{"formula": "MgAl3", "sg": "No. 139", "case": "at the lattice parameters of VAl3", "xc": "r2SCAN", "remark": "without LO-TO splitting", "maximum zone-center phonon frequency (no LO-TO splitting) [cm⁻¹]": 419}
{"formula": "Ag8In", "sg": "No. 139", "xc": "PBEsol", "remark": "without LO-TO splitting", "maximum zone-center phonon frequency (no LO-TO splitting) [cm⁻¹]": 152}
{"formula": "BeZnGe2As4", "sg": "I-4", "case": "-0.5% uniaxial strain along [110]", "xc": "SevenNet-l3i5+D3(BJ) (machine-learned potential)", "remark": "without LO-TO splitting", "maximum zone-center phonon frequency (no LO-TO splitting) [cm⁻¹]": 519}
{"formula": "Ti2FeIr2PtAl2", "sg": "No. 115", "xc": "PBEsol", "remark": "without LO-TO splitting", "maximum zone-center phonon frequency (no LO-TO splitting) [cm⁻¹]": 373}
{"formula": "SrCoO6Br", "sg": "No. 149", "case": "uniaxial strain ∥ [0001]: -0.5%", "xc": "PBEsol", "remark": "without LO-TO splitting", "maximum zone-center phonon frequency (no LO-TO splitting) [cm⁻¹]": 696}
{"formula": "ordered PbS0.25Te0.75", "sg": "No. 12", "xc": "PBEsol", "remark": "without LO-TO splitting", "maximum zone-center phonon frequency (no LO-TO splitting) [cm⁻¹]": 158}
{"formula": "SBr", "sg": "Aea2", "case": "at 2 GPa", "xc": "PET-OMat-S+D3(BJ) (machine-learned potential)", "remark": "without LO-TO splitting", "maximum zone-center phonon frequency (no LO-TO splitting) [cm⁻¹]": 547}
{"formula": "HgGa4P4Te", "sg": "No. 160", "case": "(0001)-plane biaxial strain: -2.4%", "xc": "PET-OMat-S (machine-learned potential)", "remark": "without LO-TO splitting", "maximum zone-center phonon frequency (no LO-TO splitting) [cm⁻¹]": 366}
{"formula": "RbClF", "sg": "I4/mmm", "xc": "PET-MAD-S 1.6 (machine-learned potential)", "remark": "without LO-TO splitting", "maximum zone-center phonon frequency (no LO-TO splitting) [cm⁻¹]": 439}
{"formula": "Rh2ZnB2", "sg": "No. 139", "xc": "HSE06", "remark": "without LO-TO splitting", "maximum zone-center phonon frequency (no LO-TO splitting) [cm⁻¹]": 697}
{"formula": "SrCa4CdSe6", "sg": "No. 12", "case": "(010)-plane biaxial strain: -2.4%", "xc": "PBEsol", "remark": "without LO-TO splitting", "maximum zone-center phonon frequency (no LO-TO splitting) [cm⁻¹]": 241}
{"formula": "stannite Cu2ZnSiTe4", "case": "(100)-plane biaxial strain: +2.4%", "xc": "LDA", "remark": "without LO-TO splitting", "maximum zone-center phonon frequency (no LO-TO splitting) [cm⁻¹]": 346}